CaCs2S4Zn2 (space group C2/m) by PET-OMAD-S (machine-learned potential) → lowest optical-branch frequency at the BZ center (negative for an imaginary mode) 29.27 cm^-1